First-principles data

rev-vdW-DF2 run on ZrPtAl (P-62m), -2% uniaxial strain along [1-100] (remark: doubtful: the average over energy may be far from the value at the Fermi level itself, and can even change the other way) finished: density of states within about 0.2 eV of the Fermi level = 0.675 states/eV per atom
DFT-PBEsol run on HfTi4C5 (R-3m), -3% uniaxial strain along [11-20] finished: density of states within about 0.2 eV of the Fermi level = 0.148 states/eV per atom, energy relative to the unstrained cell = 13.86 meV/atom, uniaxial stress, positive in tension = -14.07 GPa